aqueous cleavage of the Si-O bond of Si(OSi(OH)3)2(OH)-OSi(OH)3 (a cluster model of SiO2) by H3PO4, associative attack at 1 molar etchant, with 3 more water molecules included explicitly | ωB97M-V/SMD//B3LYP-D4 (remark: this method missed its lab check) | reactant-complex free energy at 25 °C, referenced to the free reactants 6.0 kJ/mol | ΔG of TS1 for Si-O bond formation at 25 °C with respect to the separate reactants 66.3 kJ/mol | Gibbs free energy of the first intermediate (adduct) relative to the separated reactants at 25 °C 59.8 kJ/mol | Gibbs free energy change from the isolated reactants to the second transition state (hydrogen transfer) at 25 °C 66.4 kJ/mol | relative Gibbs energy of the adduct INT2 (25 °C, separated reactants as zero) 56.4 kJ/mol | Gibbs free energy change from the isolated reactants to transition state 3 (silicon–oxygen bond scission) at 25 °C 58.4 kJ/mol
aqueous cleavage of the Si-O bond of Si(SiH3)3-OH (a cluster model of silicon) by acid hydrolysis with H3O⁺, associative attack at 1 molar etchant, with 3 more water molecules included explicitly | LC-ωPBE-D3(BJ)/SMD//B3LYP-D4 (remark: this method missed its lab check; probably too high, as the hydronium must stay beside the bond) | reactant-complex free energy at 25 °C, referenced to the free reactants 29.6 kJ/mol | G_rel of the intermediate (adduct, 25 °C, separated reactants as reference) 73.6 kJ/mol | relative free energy of the product complex (PC) at 25 °C, with the sum of the isolated reactants set to zero 27.2 kJ/mol
In–N bond cleavage in InF2(H2O)-NHIn(OH)2(H2O) (a cluster model of InN) by H3PO4 in aqueous solution, with 3 extra explicit water molecules and 1 M etchant, route where the new group first attaches to the metal | ωB97M-V/SMD//B3LYP-D4 (remark: this method missed its lab check; includes the metal's uptake of water; the metal may hold too few waters; forms with a further bridge, which can be much lower, were left out) | reactant-complex free energy at 25 °C, referenced to the free reactants -93.1 kJ/mol | ΔG of TS1 for In-O bond formation at 25 °C with respect to the separate reactants -76.5 kJ/mol | Gibbs energy with respect to the infinitely separated reactants of the intermediate with the bond intact and a new group other than water coordinated to the metal at 25 °C -110.0 kJ/mol | Gibbs free energy ΔG at 25 °C of the second transition state, in which the In–N bond breaks and H is transferred, referenced to infinitely separated reactants -28.0 kJ/mol | relative free energy of the product complex (PC) at 25 °C, with the sum of the isolated reactants set to zero -129.0 kJ/mol
Si–N bond cleavage by aqueous OH⁻ in the silicon nitride cluster model Si(OH)3-NH2, associative attack at 1 molar etchant, with 2 more water molecules included explicitly | PBE0-D3(BJ)/SMD//B3LYP-D4 (remark: this method missed its lab check) | reactant-complex free energy at 25 °C, referenced to the free reactants -9.2 kJ/mol | ΔG of TS1 for Si-O bond formation at 25 °C with respect to the separate reactants 42.1 kJ/mol | Gibbs free energy of the first intermediate (adduct) relative to the separated reactants at 25 °C 12.3 kJ/mol | Gibbs free energy change from the isolated reactants to the second transition state (hydrogen transfer) at 25 °C 21.0 kJ/mol | relative Gibbs energy of the adduct INT2 (25 °C, separated reactants as zero) 0.6 kJ/mol | ΔG‡ for H transfer via TS3 measured from the separated reactants at 25 °C 3.3 kJ/mol
aqueous cleavage of the Si-H bond of Si(OSiH3)(SiH3)2-H (a cluster model of silicon's native oxide) by acid hydrolysis with H3O⁺, with 3 extra water molecules treated explicitly, 1 mol L⁻¹ etchant, direct pathway involving no adduct | DLPNO-CCSD(T)/CBS//B3LYP-D4 plus ωB97M-V/SMD solvation (remark: this method missed its lab check; probably too high, as the hydronium must stay beside the bond) | reactant-complex free energy at 25 °C, referenced to the free reactants 44.7 kJ/mol | relative free energy of the product complex (PC) at 25 °C, with the sum of the isolated reactants set to zero -19.7 kJ/mol
aqueous cleavage of the Si-Si bond of SiF3-SiF3 (a cluster model of silicon) by F⁻, associative attack at 1 molar etchant, with 3 more water molecules included explicitly | r2SCAN-D4/SMD//B3LYP-D4 (remark: this method missed its lab check) | reactant-complex free energy at 25 °C, referenced to the free reactants 10.7 kJ/mol | Gibbs free energy of the first intermediate (adduct) relative to the separated reactants at 25 °C -48.9 kJ/mol | ΔG‡ of TS2 measured from the separated reactants at 25 °C (Si–F formation with 3 H transfers) -35.9 kJ/mol | relative Gibbs energy of the adduct INT2 (25 °C, separated reactants as zero) -74.6 kJ/mol | Gibbs energy of the third transition state relative to the separated reactants, Si-Si breaks, 25 °C -20.7 kJ/mol | G_rel of intermediate 3 (bond cleaved, new substituent on the central atom, 25 °C, zero at isolated reactants) -37.1 kJ/mol
Al–N bond cleavage in AlCl2(H2O)-NH2 (a cluster model of AlN) by HF in aqueous solution, with 3 extra explicit water molecules and 1 M etchant, route where the new group first attaches to the metal | r2SCAN-D4/SMD//B3LYP-D4 (remark: this method missed its lab check; includes the metal's uptake of water; the metal may hold too few waters) | reactant-complex free energy at 25 °C, referenced to the free reactants -21.9 kJ/mol | ΔG of TS1 for Al-F bond formation at 25 °C with respect to the separate reactants 30.9 kJ/mol | Gibbs energy with respect to the infinitely separated reactants of the intermediate with the bond intact and a new group other than water coordinated to the metal at 25 °C -45.0 kJ/mol | Gibbs free energy ΔG at 25 °C of the second transition state, in which the Al–N bond breaks and H is transferred, referenced to infinitely separated reactants 12.6 kJ/mol | relative free energy of the product complex (PC) at 25 °C, with the sum of the isolated reactants set to zero -47.9 kJ/mol
the aqueous cleavage of the Hf-O bond of Hf(OH)3-OHf(OH)3 (a cluster model of HfO2) by OH⁻, 6 further explicit waters, etchant at 1 mol/L, hydrolysis | LC-ωPBE-D3(BJ)/SMD//B3LYP-D4 (remark: this method missed its lab check; includes the metal's uptake of water; the metal may hold too few waters; forms with a further bridge, which can be much lower, were left out) | reactant-complex free energy at 25 °C, referenced to the free reactants -157.7 kJ/mol | Gibbs free energy of activation for Hf–O bond cleavage at 25 °C relative to the separated reactants -104.4 kJ/mol | relative free energy of the product complex (PC) at 25 °C, with the sum of the isolated reactants set to zero -137.6 kJ/mol